DFT results

PBE run on FeCrB₂ (space group I4₁md), -1% axial strain in the [110] direction finished: cell volume per atom = 8.2 Å^3/atom
PBE run on aluminum nitride (AlN), +1.6% axial strain in the [0001] direction finished: calculated Eg^dir = 4.001 eV; vs expt.: unstrained AlN (2H, P63mc): band gap = 6.2 eV (direct)